Compound  Space group  Case  Theory  Result
Cu8Sn  I4/mmm  119Sn Mössbauer spectrum  DFT (r2SCAN)  isomer shift against CaSnO3 or SnO2 (Sn) 1.60 mm/s; quadrupole splitting (Sn) -0.02 mm/s
Mg6In2Sn  P42/mnm  119Sn Mössbauer spectrum  DFT (r2SCAN)  isomer shift against CaSnO3 or SnO2 (Sn) 2.39 mm/s; quadrupole splitting (Sn) 0.94 mm/s; field gradient Vzz (Sn) -10.8 ×10²¹ V/m²; field gradient's asymmetry (Sn) 0.52
RbK2Sn2Cl7  Imm2  119Sn Mössbauer spectrum  r2SCAN+rVV10  isomer shift against CaSnO3 or SnO2 (Sn) 3.82 mm/s; quadrupole splitting (Sn) 1.07 mm/s; field gradient Vzz (Sn) -12.7 ×10²¹ V/m²; field gradient's asymmetry (Sn) 0.34
Au3SnSb  P21/m  119Sn Mössbauer spectrum  r2SCAN+rVV10  isomer shift against CaSnO3 or SnO2 (Sn) 2.05 mm/s; quadrupole splitting (Sn) 0.60 mm/s; field gradient Vzz (Sn) -6.50 ×10²¹ V/m²; field gradient's asymmetry (Sn) 0.84